Calculated properties

When Tl3SbTe3 in R3m, rhombohedral (+3% shear strain between [1-100] and [0001]) is calculated with PET-MAD-S 1.6 (machine-learned potential), the E_strained − E_unstrained is 0.502 meV atom⁻¹ and the tangential stress is 0.143 GPa.